DFT results

Ca2VO3 in C2/m by HSE06 → length of lattice vector a 5.665 Å, lattice constant b 3.297 Å, lattice parameter c 7.877 Å
NbAuAl in P-6m2, (11-20) face, 13.1 Å thick layer by MS-B86bl → electronic density of states near the Fermi level (within about 0.2 eV) 0.572 states/eV per atom
SnGe₄C in I-4m2, (100) face, 5.7 Å layer with hydrogen surface passivation by r²SCAN → surface energy referenced to the bulk and molecular H₂ -0.148 J/m2
ScAgZn₂ in Fm-3m, (110) face, 18.0 Å thick layer by r²SCAN → average nearest-neighbor distance 2.737 Å, film thickness (nucleus to nucleus) 16.11 Å, minimum nearest-neighbour distance 2.675 Å
Pt₃CuAl₆ in P3m1, (11-20) face, 6.3 Å thick layer by r²SCAN (remark: doubtful) → electronic density of states near the Fermi level (within about 0.2 eV) 0.380 states/eV per atom
T′-La₂CuO₄, Mg_Cu center, substitution level 1/5 by vdW-DF (remark: doubtful: it includes the strain energy of another functional's geometry) → energy of substitution -3.55 eV
Ag₃Cu₄ in I4mm by LDA (VWN) → electronic density of states near the Fermi level (within about 0.4 eV) 0.292 states/eV per atom
Ba₂Sr₂Ca₃ in P-1, (001) face, 17.4 Å thick layer by r²SCAN → electronic density of states near the Fermi level (within about 0.2 eV) 1.409 states/eV per atom
Hf₃Fe₂Ni in P4/mmm, v_Ni⁰ center, relative to the pure elements, supercell of 24 atoms by HSE06 (remark: doubtful: it includes the strain energy of another functional's geometry) → energy of formation 1.21 eV
Ta12Sn3Au in Fm-3 by r²SCAN → heat of formation -0.05 eV atom⁻¹
zinc-blende ZnO, Hf_Zn center, substitution level 1/16 by r²SCAN (remark: doubtful: the moment doesn't fit the electron count, so bands are partly filled on this k-mesh) → total spin magnetic moment of the cell 0.577 Bohr magnetons, highest spin moment of any atom 0.014 Bohr magnetons
tetragonal antiperovskite Li₂HOCl, freestanding sheet, 5-layer-thick film by r2SCAN+rVV10 → computed band gap E_g 0.00 eV
Cs2CrF6, (110) film, about 13 Å thick, with Br for the outermost F by GGA-PBEsol → vacuum work function 5.93 eV
CaGa₄ in C2/m by SCAN+rVV10 (remark: doubtful: it includes the strain energy of another functional's geometry) → heat of formation -0.44 eV atom⁻¹
Ca₂Pt₃CuAl₄ in C222, Ni_Al center (site 1 of 3), substitution level 1/12 by HISS → electronic density of states near the Fermi level (within about 0.4 eV) 0.339 states/eV per atom
YScCu₂Ga₂ in P-3m1, Zr_Sc center, substitution level 1/6 by r²SCAN → length of lattice vector a 4.256 Å, lattice parameter c 6.809 Å, doped-site bond distance d_avg, averaged over the 12 nearest neighbours 2.850 Å, relative change in volume per atom 0.122 %
Ca₃AuAl₃Ge₂ in P31m, Ge_Al⁰ center, relative to the pure elements, supercell of 27 atoms by HSE06 (remark: doubtful: it includes the strain energy of another functional's geometry) → energy of formation 0.72 eV
VWIrRh₅ in Amm2 by rev-vdW-DF2 → electronic density of states near the Fermi level (within about 0.4 eV) 0.671 states/eV per atom
BaCaPt3Cu in R3m by LDA → electronic density of states near the Fermi level (within about 0.4 eV) 0.453 states/eV per atom
In₆AlSb₇ in R3, Sbᵢ⁰ center, relative to the pure elements, supercell of 42 atoms by SOGGA (remark: doubtful: it includes the strain energy of another functional's geometry) → energy of formation 1.97 eV
Mg₃HfZr₂Ni₃ in Amm2 by MVS → electronic density of states near the Fermi level (within about 0.4 eV) 0.772 states/eV per atom
VGa2O4 in Imma, Mo substituting for V, 1 in 4 by HISS → total spin magnetic moment of the cell 0.204 Bohr magnetons, highest spin moment of any atom 2.384 Bohr magnetons
Ca₂AgGa₅ in P2₁/m, v_Ag⁰ center, 32 atoms per supercell by GGA-PBEsol → electronic density of states near the Fermi level (within about 0.4 eV) 0.332 states/eV per atom
Hf₃Zr₂VN₆ in P4mm, Va_Hf⁰ center (site 3 of 3), relative to the pure elements, supercell of 48 atoms by PET-OMat-S (machine-learned potential) (remark: not the ground state) → energy of formation 2.99 eV